DFT results

Formula	Symmetry	Functional	Volume per atom [Å³ per atom]
orthorhombic Rh2Ta	Cmcm	PBEsol	14.8
trigonal Zn2Cu2LaBa	P-3m1	r2SCAN	23.9